Computed values

formula; case; method; remark; result
gaseous TaHCl2; name: dichlorohydridotantalum; ωB97M-V//ωB97X-D3(BJ); -; "Ta 5d contribution to the hole orbital after ionisation without geometry relaxation 93 %; RMS radius of the orbital vacated by vertical ionization 1.3 Å"
gaseous TaEtCl2; name: dichloro(ethyl)tantalum; ωB97M-V//ωB97X-D3(BJ); a ground state's spin is unsure; "Ta 5d contribution to the hole orbital after ionisation without geometry relaxation 88 %; Cl 3p contribution to the hole orbital after ionisation without geometry relaxation 4 %; RMS radius of the orbital vacated by vertical ionization 1.4 Å"